Computed values

Within r2SCAN meta-GGA, ordered Hf0.5Zr0.5Ir3 in #123 is found to have a N(EF) of 0.65 per eV per atom.
Th5GeSe4 in #71 was studied in r2SCAN+rVV10, where its N(EF) equals 0.64 per eV per atom.
Sc4Ru2PdCu in #166 was studied in r2SCAN meta-GGA, where its N(EF) equals 0.44 per eV per atom.
Within r2SCAN meta-GGA, Mg5Rh4Au in #123 is found to have a N(EF) of 0.38 per eV per atom.
Within r2SCAN meta-GGA, La3Ir3Zn2 in #63 is found to have a N(EF) of 0.54 per eV per atom.
Sr2Pd3CuGe4 in #115 was studied in r2SCAN meta-GGA, where its N(EF) equals 0.48 per eV per atom.
Within r2SCAN meta-GGA, FePd6Cu2 in #12 is found to have a N(EF) of 0.47 per eV per atom.
Within r2SCAN meta-GGA, Fe2Pd8Au in #12 is found to have a N(EF) of 0.62 per eV per atom.
Within r2SCAN meta-GGA, HfRhCuSn in F-43m is found to have a N(EF) of 0.24 per eV per atom.
Within r2SCAN meta-GGA, Zr6MnSi2 in #189 is found to have a N(EF) of 0.89 per eV per atom.
Within r2SCAN meta-GGA, YCu6Al6 in #71 is found to have a N(EF) of 0.23 per eV per atom.
TlCu2S2 in #139 was studied in r2SCAN meta-GGA, where its N(EF) equals 0.51 per eV per atom.